According to GGA-PBE, Lu₄OSb₂ (I4/mmm) has an enthalpy of formation of -1.33 eV per atom. At the MACE-MPA-0 (machine-learned potential) level, Ge₂PdPt₃Si₂ (Pm) ((001) in-plane biaxial strain of +2.4%) shows an atomic volume of 16.2 Å^3/atom. According to r²SCAN, O₇ScSi₂Y (C2) has a calculated smallest direct gap of 5.609 eV. According to LDA, Sn4Si4C5Ge3 (P3m1) (at 3 GPa) has an atomic volume of 15.9 Å^3/atom. At the WC level, Na₅LiS₆ (sodium lithium sulfide) (Amm2) ((010) in-plane biaxial strain of +0.8%) shows an average electron effective mass of 0.34 m0. At the MACE-MPA-0 (machine-learned potential) level, In₂STe (R3̄m) shows an isotropic shear modulus μ (Hill approximation) of 15.59 GPa, a Hill-averaged Young's modulus of 40.40 GPa, an elastic constant C11 of 56.80 GPa, an elastic constant C12 of 24.98 GPa, an elastic constant C13 of 23.59 GPa and an elastic constant C33 of 42.59 GPa. At the r²SCAN level, CCrHfN (P3m1) shows an enthalpy of formation of -0.42 eV per atom. At the GGA-PBEsol level, Hg4SeTe3 (R3m) (-4.5% biaxial strain in the (0001) plane, other dimensions held) shows a strain energy per atom of 47.23 meV/atom and a mean in-plane normal stress in the tension-positive convention of -5.550 GPa. At the PBE+D3(BJ) level, GeSiC2 (P-6m2) shows a lattice parameter along the a axis of 3.175 Å, a unit-cell edge length c of 6.835 Å, a volumetric mass density of 3.471 g cm⁻³, an average nearest-neighbour interatomic distance of 1.833 Å, a minimum first-shell coordination distance d_min of C of 1.833 Å and a first-shell C bond distance (max.) of 1.833 Å. At the GGA-PBE level, B2 CuPd (remark: doubtful) shows an electronic density of states near the Fermi level (within about 0.4 eV) of 0.659 states/eV per atom. According to PBE0, Hf₂S₇SeZr₂ (Cm) has a calculated electronic band gap of 1.90 eV. At the GGA-PBE level, MgZnO2 (Pm) shows an enthalpy of formation of -2.05 eV per atom.